Calculated properties

Formula	Space group	Case	Theory	Minimum interatomic distance r_min for Sc-Sc pairs [Å]	Shortest Sc–Al distance [Å]	Minimum interatomic distance r_min for Al-Al pairs [Å]
Al3Sc	Pm-3m	randomly placed Al vacancies, 5.8 per 100 lattice sites, or 8% of the Al sites	DFT (PBEsol)	3.94	2.79	2.76